First-principles data

At the PBEsol level, LiPt2Al4 (R-3m) shows a net moment of 0.00 μB per atom. At the r2SCAN+rVV10 level, La$_3$RuON$_4$ (I4/mcm) shows a net moment of 0.14 μB per atom. According to r2SCAN, Nb6IrSi (Pm-3) has a net moment of 0.00 μB per atom. According to PBEsol, ThFe$_4$Sb$_{12}$ (Im-3) has a net moment of 0.00 μB per atom. According to r2SCAN, kesterite Cu$_2$BeSnSe$_4$ has a net moment of 0.00 μB per atom. According to r2SCAN, TiTcN (P4/mmm) has a net moment of 0.00 μB per atom. At the r2SCAN+rVV10 level, AuHgCd (I4mm) shows a net moment of 0.00 μB per atom. According to r2SCAN, calcium stannate (R-3) has a net moment of 0.00 μB per atom. At the r2SCAN level, Mg$_2$MnIrO$_6$ (R3) shows a net moment of 0.20 μB per atom. According to r2SCAN, ordered NiHg$_{0.5}$Cd$_{0.5}$ (Fdd2) has a net moment of 0.26 μB per atom. At the r2SCAN+rVV10 level, InGeF$_6$ (R-3) shows a net moment of 0.00 μB per atom. At the r2SCAN level, Ti$_2$MoZn (P4/mmm) shows a net moment of 0.00 μB per atom.